Sn2ZnO2Cl2 (space group C2/m, monoclinic) | DFT (PBEsol) | V/N 19.1 Å³/atom
FrCrS2 (space group R-3m), spins parallel | r2SCAN meta-GGA | largest single-site spin moment (m_max) 2.908 μ_B